B2GP-PLYP-D3(BJ)//ωB97X-D3(BJ) run on gas-phase ion-pair formation e⁻ + Rh(MeCp)(C2H4)2 → Rh(MeCp)(C2H4)⁻ + C2H4⁺ + e⁻ (remark: not checked against measurements) finished: thermodynamic threshold (T = 0 K) = 11.27 eV
PBE0-D3(BJ)//ωB97X-D3(BJ) run on electron-induced dipolar dissociation of gaseous AlF(NH2)2 into AlF(NH2)⁺ and NH2⁻ (remark: not checked against measurements) finished: thermodynamic threshold (T = 0 K) = 11.55 eV
PBE0-D3(BJ)//ωB97X-D3(BJ) run on gas-phase dissociative electron attachment e⁻ + NEtMe → NEt + CH3⁻, parent molecule: ethylmethylaminyl radical (remark: not checked against measurements) finished: thermodynamic threshold (T = 0 K) = 3.18 eV
ωB97M-V//ωB97X-D3(BJ) run on the gas-phase dissociative electron attachment e⁻ + Zr(O)H2 → Zr(O)H + H⁻ (remark: not checked against measurements) finished: thermodynamic threshold (T = 0 K) = 2.28 eV